Computed values

[r²SCAN+rVV10] Si (001) (2×1 phase, H-capped elsewhere), band of the Ge-Cl stretch of Cl bonded to Ge (one mode per cell) at the reacting site after the step SiH3Cl(g) → SiH3* + Cl* (at neighbouring atoms of two dimers in one row (bare Ge and bare Ge)), 2.4 nm² cell (remark: the product may have lower forms): mean length of the stretching bonds = 2.201 Å, Cartesian force constant between the bond's two atoms (along the bond) = 10.7 eV/Å²
[HSE06-D3(BJ)//r²SCAN+rVV10] fivefold site of ScF3(100), reaction Sc* + 3 F* + 2 CO(g) → Sc vacancy + ScF3(CO)2(g) at a top Sc atom (originally bonded to 5 F), 1.62 nm² cell (remark: not checked against measurements; the vacancy's form may be peculiar to r2SCAN+rVV10): overall reaction energy per atom removed = 4.78 eV